Simulation summary

| formula | symmetry | method | remark | calculated band gap [eV] |
|---|---|---|---|---|
| EuPd2Bi2 | P4/nmm | r²SCAN+rVV10 | - | 0.00 |
| Ba4TiIr2O10 | #36 | HSE | - | 1.65 |
| La2IrSn4 | #38 | r²SCAN | - | 0.00 |
| Sr3SnSe4 | Pmm2 | HSE | - | 1.08 |
| RhAsSe | #29 | HSE | - | 1.46 |
| CH3NdO7S | #78 | HSE | 4f levels left out | 6.43 |
| Ni2MnSe6 | #12 | HSE | - | 0.00 |
| KCo2Se2 | #139 | GW (G0W0 from r²SCAN) | - | 0.59 |